Computed values

originally bare a-InGaZnO4 slab with 6.0 S atoms/nm² substituted on O sites, 1.16 nm² surface cell
functional: r2SCAN+rVV10
remark: a rebuilt layer, which a real surface needn't reach; from a provisional projection; one patch of a glass that a learned potential made
mean ICOHP in the starting surface of the gallium–oxygen back bonds that remain intact, surface Ga subsequently bonded to 1 added S: -5.75 eV
mean ICOHP of the intact Ga–O back bonds after modification, for surface Ga bonded to 1 added S: -5.89 eV

initially bare α-MoO3(010), after replacing 5.4 O per nm² by 2 F each, 1.29 nm² cell
functional: r2SCAN+rVV10
remark: a rebuilt layer, which a real surface needn't reach; from a provisional projection; the slab may be too thin
mean ICOHP in the starting surface of the molybdenum–oxygen back bonds that remain intact, surface Mo subsequently bonded to 1 added F: -5.71 eV
mean ICOHP of the intact Mo–O back bonds after modification, for surface Mo bonded to 1 added F: -5.84 eV

initially bare anatase TiO2(101), after replacing 1.7 O per nm² by 2 F each, 1.16 nm² cell
functional: r2SCAN+rVV10
remark: from a provisional projection
mean ICOHP in the starting surface of the titanium–oxygen back bonds that remain intact, surface Ti subsequently bonded to 1 added F: -3.76 eV
mean ICOHP of the intact Ti–O back bonds after modification, for surface Ti bonded to 1 added F: -4.34 eV

hydroxylated MgO(111), with 13.1 bridging OH per nm², after replacing 13.1 OH per nm² by Cl, 0.92 nm² cell
functional: r2SCAN+rVV10
remark: a rebuilt layer, which a real surface needn't reach; from a provisional projection
mean ICOHP in the starting surface of the magnesium–oxygen back bonds that remain intact, surface Mg subsequently bonded to 1 added Cl: -1.39 eV
mean ICOHP of the intact Mg–O back bonds after modification, for surface Mg bonded to 1 added Cl: -1.44 eV

hydroxylated wurtzite ZnO(0001) (5.6 bridging OH/nm²) with 5.5 OH/nm² exchanged for Cl, 1.08 nm² surface cell
functional: r2SCAN+rVV10
remark: from a provisional projection; the polar slab has an unscreened field
mean ICOHP in the starting surface of the zinc–oxygen back bonds that remain intact, surface Zn subsequently bonded to 1 added Cl: -1.97 eV
mean ICOHP of the intact Zn–O back bonds after modification, for surface Zn bonded to 1 added Cl: -2.00 eV

hydroxylated monoclinic HfO2(-111) with terminal and bridging OH coverages of 2.3 and 2.3 per nm², in which 3.1 OH per nm² have been replaced by F, 1.31 nm² surface cell
functional: r2SCAN+rVV10
remark: from a provisional projection
mean ICOHP in the starting surface of the hafnium–oxygen back bonds that remain intact, surface Hf subsequently bonded to 1 added F: -4.36 eV
mean ICOHP of the intact Hf–O back bonds after modification, for surface Hf bonded to 1 added F: -4.33 eV

fully dehydroxylated, siloxane-bridged α-quartz SiO2(0001) following uptake of 3.5 HBr/nm² on the clean surface, 1.44 nm² surface cell
functional: r2SCAN+rVV10
remark: a rebuilt layer, which a real surface needn't reach; from a provisional projection
mean ICOHP in the starting surface of the silicon–oxygen back bonds that remain intact, surface Si subsequently bonded to 1 added Br: -9.13 eV
mean ICOHP of the intact Si–O back bonds after modification, for surface Si bonded to 1 added Br: -8.86 eV

initially bare monoclinic ZrO2(-111), after replacing 5.3 O per nm² by 2 Br each, 1.33 nm² cell
functional: r2SCAN+rVV10
remark: a rebuilt layer, which a real surface needn't reach; from a provisional projection
mean ICOHP in the starting surface of the zirconium–oxygen back bonds that remain intact, surface Zr subsequently bonded to 1 added Br: -4.11 eV
mean ICOHP of the intact Zr–O back bonds after modification, for surface Zr bonded to 1 added Br: -4.14 eV

hydroxylated rutile SnO2(110), with 4.7 terminal OH and 4.7 bridging OH per nm², after replacing 0.8 OH per nm² by Cl, 1.29 nm² surface cell
functional: r2SCAN+rVV10
remark: from a provisional projection; sensitive to the slab's thickness
mean ICOHP in the starting surface of the tin–oxygen back bonds that remain intact, surface Sn subsequently bonded to 1 added Cl: -4.54 eV
mean ICOHP of the intact Sn–O back bonds after modification, for surface Sn bonded to 1 added Cl: -4.57 eV

hydroxylated bixbyite In2O3(111), with 3.4 bridging OH per nm², after replacing 3.4 OH per nm² by F, 1.78 nm² cell
functional: r2SCAN+rVV10
remark: from a provisional projection
mean ICOHP in the starting surface of the indium–oxygen back bonds that remain intact, surface In subsequently bonded to 1 added F: -3.45 eV
mean ICOHP of the intact In–O back bonds after modification, for surface In bonded to 1 added F: -3.51 eV

initially bare NiO(100), after replacing 2.9 O per nm² by 2 Cl each, 1.38 nm² cell
functional: r2SCAN+rVV10
remark: a rebuilt layer, which a real surface needn't reach; from a provisional projection
mean ICOHP in the starting surface of the nickel–oxygen back bonds that remain intact, surface Ni subsequently bonded to 1 added Cl: -1.75 eV
mean ICOHP of the intact Ni–O back bonds after modification, for surface Ni bonded to 1 added Cl: -1.80 eV

rearranged model of amorphous Al2O3 with OH termination in which chlorine replaces 1.8 OH groups per square nanometer, 1.11 nm² surface cell
functional: r2SCAN+rVV10
remark: a rebuilt layer, which a real surface needn't reach; from a provisional projection; one patch of a glass that a learned potential made
mean ICOHP in the starting surface of the aluminum–oxygen back bonds that remain intact, surface Al subsequently bonded to 1 added Cl: -5.83 eV
mean ICOHP of the intact Al–O back bonds after modification, for surface Al bonded to 1 added Cl: -4.98 eV